DFT results

1. ZrTiCu (Cmmm): HSE06 ΔHf -0.1 eV/atom
2. SrNi2GaAl (#119): MACE-MPA-0 (machine-learned potential) Hill shear modulus 30.46 GPa, E_VRH 79.27 GPa, elastic constant C11 105.3 GPa, elastic constant C12 41.02 GPa, elastic constant C13 53.22 GPa, elastic constant C33 92.72 GPa
3. BaCu2O2 (I41/amd): r²SCAN CBM effective mass 0.37 m₀
4. CuCo2Sn2 (#51), +1.6% (100) biaxial strain: PBEsol net magnetization 0.1 μB per atom
5. NiGaSi2O6 (#146): r²SCAN net magnetization 0.1 μB per atom
6. TiSi3VC5 (#156): LAK (remark: doubtful: it includes the strain energy of another functional's geometry) ΔHf -0.2 eV/atom
7. SrCdO2 (P4/mmm): vdW-DF2 ΔHf -2.2 eV/atom
8. ZrPdAl (#74): EAM (force field) atomic volume 18 Å³ per atom
9. BaMoS4 (#88): r²SCAN calculated direct gap Eg,dir 1.386 eV
10. InGa3PBi3 (#25): HSE06 (remark: doubtful: it includes the strain energy of another functional's geometry) ΔHf -0.1 eV/atom
11. CaCu2O3 (Pmmn), -1.5% uniaxial strain along [100]: HSE06 calculated bandgap 0.0 eV
12. MgAg2F12 (#115): r²SCAN+D3(BJ) CBM effective mass 0.90 m₀